First-principles data

DFT (PBEsol) predicts that FePdS2 in P-6m2 has an electronic DOS in a window of about ±0.2 eV centered on the Fermi energy of 0.852 states/eV per atom, an average vF of 2.512 10⁵ m/s, a spin polarization near the Fermi level of -26.03 %, a Hill shear modulus of 37.18 GPa, an E_VRH of 100.3 GPa and an elastic stiffness constant C11 of 133.9 GPa.
r2SCAN+rVV10 gives Ta₃VIr₂ in Fmm2, orthorhombic (fixed Ta₃VCo₂ cell) an electronic DOS in a window of about ±0.2 eV centered on the Fermi energy of 0.648 states/eV per atom.
DFT (PBEsol) predicts that TiCoCu4 in F-43m (on the lattice of ZrCoCu4) (remark: doubtful) has an electronic DOS in a window of about ±0.2 eV centered on the Fermi energy of 0.983 states/eV per atom, a spin polarization near the Fermi level of -30.74 % and a maximum local spin moment of 1.175 μ_B.
DFT-LDA gives ScPd₆Bi in P4/mmm, tetragonal an electronic DOS in a window of about ±0.2 eV centered on the Fermi energy of 0.313 states/eV per atom.
DFT (PBEsol) predicts that V2W2Mo3 in C2/m (-2.25% biaxial strain in the (001) plane) (remark: doubtful: the average over energy may be far from the value at the Fermi level itself, and can even change the other way) has an electronic DOS in a window of about ±0.2 eV centered on the Fermi energy of 0.507 states/eV per atom.
DFT-LDA predicts that Ta₂IrO₆ in P3̄m1, trigonal has an electronic DOS in a window of about ±0.2 eV centered on the Fermi energy of 0.502 states/eV per atom.
r2SCAN+rVV10 gives YFe2CoC in P4/mmm an electronic DOS in a window of about ±0.2 eV centered on the Fermi energy of 0.826 states/eV per atom, a spin polarization near the Fermi level of -69.99 % and a maximum local spin moment of 2.560 μ_B.
mTASK gives BaO₂ in I4₁/amd, tetragonal an electronic DOS in a window of about ±0.2 eV centered on the Fermi energy of 1.338 states/eV per atom.
GAM predicts that UCuGa in P-62m (remark: doubtful: it relaxed to a cell whose proportions differ from the given one's by over 8%) has an electronic DOS in a window of about ±0.2 eV centered on the Fermi energy of 1.585 states/eV per atom, a spin polarization near the Fermi level of 66.14 % and a maximum local spin moment of 2.685 μ_B.
PBEsol+SOC gives V7Ag in Im-3m an electronic DOS in a window of about ±0.2 eV centered on the Fermi energy of 1.305 states/eV per atom.
mBEEF predicts that La₄Au₃Ga in Pmm2, orthorhombic has an electronic DOS in a window of about ±0.2 eV centered on the Fermi energy of 0.846 states/eV per atom.
v2-sregTM gives SrFe2Se4 in I4/m (+2.4% biaxial strain in the (001) plane) an electronic DOS in a window of about ±0.2 eV centered on the Fermi energy of 0.816 states/eV per atom, a spin polarization near the Fermi level of 24.68 % and a maximum local spin moment of 2.058 μ_B.
r2SCAN meta-GGA gives Ta₄CoFe₃ in P4/mmm, tetragonal an electronic DOS in a window of about ±0.2 eV centered on the Fermi energy of 0.667 states/eV per atom, a spin polarization near the Fermi level of 66.45 %, a Hill shear modulus of 76.14 GPa, an E_VRH of 204.4 GPa, an elastic stiffness constant C11 of 317.9 GPa and an elastic stiffness constant C12 of 168.5 GPa.
rVV10 gives HfCu₂ in I4/mmm, tetragonal an electronic DOS in a window of about ±0.2 eV centered on the Fermi energy of 0.477 states/eV per atom and an average vF of 2.659 10⁵ m/s.
r2SCAN meta-GGA gives Ba2RuCdN in P4/mmm an electronic DOS in a window of about ±0.2 eV centered on the Fermi energy of 0.516 states/eV per atom, a Hill shear modulus of 28.19 GPa, an E_VRH of 72.79 GPa, an elastic stiffness constant C11 of 93.72 GPa, an elastic stiffness constant C12 of 12.35 GPa and an elastic stiffness constant C13 of 30.07 GPa.
DFT (PBEsol) gives Ag3Cu2NiSn2 in R3m (at 16 GPa) an electronic DOS in a window of about ±0.2 eV centered on the Fermi energy of 0.291 states/eV per atom.
DFT (PBEsol) gives Mg2PdAl in P4/mmm (-2.4% uniaxial strain along [100]) an electronic DOS in a window of about ±0.2 eV centered on the Fermi energy of 0.341 states/eV per atom, an average vF of 9.090 10⁵ m/s, a strain energy Es of 1.070 meV per atom and a uniaxial tensile stress (negative in compression) of -0.759 GPa.
rMS-RPBEl gives SnTe₂ in P6₃mc, hexagonal (+3% strain applied along the [0001] axis) an electronic DOS in a window of about ±0.2 eV centered on the Fermi energy of 0.446 states/eV per atom.
DFT (PBEsol) predicts that RuPt₆Ni in P4/mmm, tetragonal (fixed RuIr₆Ni cell) has an electronic DOS in a window of about ±0.2 eV centered on the Fermi energy of 1.487 states/eV per atom, a spin polarization near the Fermi level of -6.31 %, a Hill shear modulus of 129.6 GPa, an E_VRH of 348.2 GPa, an elastic stiffness constant C11 of 504.5 GPa and an elastic stiffness constant C12 of 311.1 GPa.
DFT-LDA gives RbRuS₂ in C2/c, monoclinic (at 6 gigapascals) (remark: doubtful: the average over energy may be far from the value at the Fermi level itself, and can even change the other way) an electronic DOS in a window of about ±0.2 eV centered on the Fermi energy of 0.525 states/eV per atom.
HSE06 hybrid DFT gives Fe₂Si in P3̄m1, trigonal (-0.8% strain applied along the [0001] axis) an electronic DOS in a window of about ±0.2 eV centered on the Fermi energy of 0.327 states/eV per atom, a spin polarization near the Fermi level of -19.54 % and a maximum local spin moment of 2.964 μ_B.
HSE06 hybrid DFT predicts that W₃Pt in Pm3̄n, cubic (fixed Nb₃Pt cell) has an electronic DOS in a window of about ±0.2 eV centered on the Fermi energy of 0.698 states/eV per atom.
DFT (PBEsol) predicts that Sc₄AuAg₂Cd in R3̄m, rhombohedral (ε = +3% along [0001], all other strain components zero) has an electronic DOS in a window of about ±0.2 eV centered on the Fermi energy of 0.906 states/eV per atom, a strain energy Es of 8.629 meV per atom and a uniaxial tensile stress (negative in compression) of 4.398 GPa.
HSE06 hybrid DFT predicts that an isolated sheet of GeSeTe (+1% in-plane biaxial strain) has an electronic DOS in a window of about ±0.2 eV centered on the Fermi energy of 0.322 states/eV per atom, a strain energy Es of 0.778 meV per atom and a mean in-plane 2D stress (positive = tensile) of 0.599 N/m.